When randomly placed Cl atoms on Rh sites in RhAl (Pm-3m) (2.8 per 100 lattice sites, or 6% of the Rh sites) is calculated with PBEsol (remark: many defects may have changed form on relaxing), the typical nearest-neighbor distance d(Cl–Cl) is 4.88 angstrom, the typical dNN(Cl→Rh) is 2.55 angstrom, the typical dNN(Cl→Al) is 2.39 angstrom, the typical nearest-neighbor distance d(Rh–Rh) is 2.95 angstrom, the typical dNN(Rh→Al) is 2.53 angstrom and the typical nearest-neighbor distance d(Al–Al) is 2.94 angstrom.